First-principles data

| crystal | case | method | result |
|---|---|---|---|
| [SiO2F(OH)]2− in water | singlet with a tetrahedral ligand arrangement | B3LYP-D4/C-PCM with no outer waters | interatomic distance between bonded silicon and fluorine atoms 1.686 Å; silicon–oxo bond distance 1.589 Å; Si–OH bond length 1.704 Å |
| [SiF6]2− in water | six-coordinate octahedral, total spin 0 | B3LYP-D4/C-PCM with no outer waters | interatomic distance between bonded silicon and fluorine atoms 1.714 Å |